| Formula | System | Method | Remark | Result |
|---|---|---|---|---|
| unsupported (110) nanosheet comprising 8 cationic layers of orthorhombic Pca21-ZrO2 | polar axis [001], no adsorbates | r2SCAN+rVV10 | not checked against measurements | surface energy (mean of both faces) 1.89 J/m2; E_rel (reference: bulk monoclinic P21/c) 581.4 meV per cation; energy of the parent bulk crystal relative to the bulk monoclinic (P21/c) phase 34.8 meV per cation; magnitude of the vacuum potential step across the slab 0.00 eV |
| slab model of the tetragonal HfO2 (112) surface (P42/nmc, free-standing, 8 cation layers) | Miller indices referred to a 3.6 × 3.6 × 5.2 Å cell, NH substituted for O, 1 per 36 Å² surface cell on each side | r2SCAN+rVV10 | not checked against measurements; it may have no barrier to the lower form; only metastable | surface energy (mean of both faces, relative to the crystal and free NH3 and H2O at 0 K) 2.46 J/m2; energy measured from bulk monoclinic (P21/c) and reservoirs of free NH3 and H2O at 0 K 825.5 meV per cation; energy of reaction of the bare film with NH3 to release H2O, per O replaced by NH (exothermic if negative) 0.844 eV; E − E_min (E_min: lowest energy found for this film) 52 meV per cation |
| slab model of the tetragonal Hf0.5Zr0.5O2 (112) surface (P42/nmc, free-standing, 8 cation layers) | Miller indices referred to a 3.6 × 3.6 × 5.2 Å cell, alternating Hf and Zr planes, 3 H2O adsorbed per 37 Å² cell on each surface | r2SCAN+rVV10 | this method missed its lab check; it may have no barrier to the lower form; only metastable | surface energy (mean of both faces, relative to the crystal and free H2O at 0 K) -0.24 J/m2 |